Calculated properties

CsMnTe2 (No. 2), neutral Te monovacancy (3-fold site), 32-atom host supercell / PBEsol+DMFT / largest lasting magnetic moment of any d shell in the paramagnetic regime 4.749 μ_B / maximum instantaneous local moment of a d shell 4.775 μ_B
Ta4Co7RuAl4 (P-43m) / PBEsol+DMFT / largest lasting magnetic moment of any d shell in the paramagnetic regime 0.503 μ_B / maximum instantaneous local moment of a d shell 1.467 μ_B / quasiparticle mass enhancement 1.740
Sr2CrNbO6 (No. 12) / PBEsol+DMFT (remark: not the ground state) / largest lasting magnetic moment of any d shell in the paramagnetic regime 2.869 μ_B / maximum instantaneous local moment of a d shell 3.030 μ_B
ramsdellite titanium dioxide, Rh-on-Ti substitution, 1 in every 8 substituted / PBEsol+DMFT / largest lasting magnetic moment of any d shell in the paramagnetic regime 0.787 μ_B / maximum instantaneous local moment of a d shell 1.405 μ_B
T′-La2CuO4 (I4/mmm), Mg substituting for Cu, 1 in 5 / PBEsol+DMFT / largest lasting magnetic moment of any d shell in the paramagnetic regime 0.150 μ_B / maximum instantaneous local moment of a d shell 0.758 μ_B
orthorhombic nickel diselenide, (100) slab, d_slab = 4.8 Å / PBEsol+DMFT / largest lasting magnetic moment of any d shell in the paramagnetic regime 0.370 μ_B / maximum instantaneous local moment of a d shell 1.059 μ_B / quasiparticle mass enhancement 1.781
V2WSi6 (No. 21) / PBEsol+DMFT / largest lasting magnetic moment of any d shell in the paramagnetic regime 0.219 μ_B / maximum instantaneous local moment of a d shell 1.828 μ_B / quasiparticle mass enhancement 1.186
W3Co2Al3 (P-62m) / PBEsol+DMFT / largest lasting magnetic moment of any d shell in the paramagnetic regime 0.155 μ_B / maximum instantaneous local moment of a d shell 1.460 μ_B / quasiparticle mass enhancement 1.124